Simulation summary

r2SCAN+rVV10 run on P2Te (C2/m, No. 12) finished: total DOS at the Fermi energy calculated with SOC = 0.34 per eV per atom
r²SCAN run on Mn5Pd10In4Sb (R-3m, No. 166) finished: total DOS at the Fermi energy calculated with SOC = 0.40 per eV per atom
r2SCAN+U run on MnRhIrO6 (P-31c) finished: total DOS at the Fermi energy calculated with SOC = 0.37 per eV per atom
r²SCAN run on FrZn3F9 (P6/mmm) finished: total DOS at the Fermi energy calculated with SOC = 0.37 per eV per atom
r²SCAN run on PaSi2 (P6/mmm, No. 191) finished: total DOS at the Fermi energy calculated with SOC = 0.99 per eV per atom
r²SCAN run on SrPdGaSn (R3m, No. 160) finished: total DOS at the Fermi energy calculated with SOC = 0.42 per eV per atom
r²SCAN run on LaPtGa (P-6m2, No. 187) finished: total DOS at the Fermi energy calculated with SOC = 0.62 per eV per atom
r²SCAN run on Sc6Ir5Al (Immm, No. 71) finished: total DOS at the Fermi energy calculated with SOC = 0.12 per eV per atom, cohesive energy with SOC = 5.97 eV/atom
r2SCAN+rVV10 run on LuCoI (P-3m1, No. 164) finished: total DOS at the Fermi energy calculated with SOC = 0.16 per eV per atom
r²SCAN run on MoNiRhPt (I-4m2) finished: total DOS at the Fermi energy calculated with SOC = 0.73 per eV per atom
r²SCAN run on Sr2Pt3Al9 (Cmcm, No. 63) finished: total DOS at the Fermi energy calculated with SOC = 0.16 per eV per atom
r2SCAN+rVV10 run on BaAg2BiSb (P4/nmm) finished: total DOS at the Fermi energy calculated with SOC = 0.32 per eV per atom
r²SCAN run on Li3Au3Zn2 (Immm, No. 71) finished: total DOS at the Fermi energy calculated with SOC = 0.22 per eV per atom
r2SCAN+rVV10 run on Ca2In3Bi3 (Pmmm) finished: total DOS at the Fermi energy calculated with SOC = 0.42 per eV per atom
r²SCAN run on Fr2CdZn3F12 (R-3m, No. 166) finished: total DOS at the Fermi energy calculated with SOC = 0.23 per eV per atom
r²SCAN run on VW3Mo4 (Pmmm, No. 47) finished: total DOS at the Fermi energy calculated with SOC = 0.45 per eV per atom